Within HSE12, PtIn3 in #139 is found to have a calculated band gap of 0.00 eV.
Within HSE06, Ca2NiPdO6 in #148 (R-3 order with 100% unlike pairs) is found to have a calculated band gap of 2.70 eV.
iron trigallide in #136 was studied in PBEsol, where its calculated band gap equals 0.37 eV.
MnFePt2Ni4 in #25 was studied in BEEF-vdW, where its calculated band gap equals 0.00 eV.
calcium titanium sulfide in #221 was studied in PBEsol+DMFT, where its calculated band gap equals 0.00 eV.
silver tetracyanoborate in #215 (-0.8% uniaxial strain along [001]) was studied in HSE06, where its calculated band gap equals 6.05 eV.
InSe in I4/mmm was studied in HSE06, where its calculated band gap equals 0.00 eV. Experimentally, InSe (phase not stated) has a band gap of 1.2 eV (approximate).
Within mTASK, Sc2In2Sb3F3 in #5 is found to have a calculated band gap of 0.21 eV.